With r2SCAN, we obtain for HfO2 (Pca2₁) ((101)-oriented layer strained biaxially by -2%, whole-crystal polarization flip in which oxygen goes through the planes of metal atoms, by way of Pbcm) (remark: not checked against measurements) a polarization switching barrier of 160.2 meV per formula unit and a spontaneous polarization Ps (half the switched charge along c) of 68.1 μC cm⁻².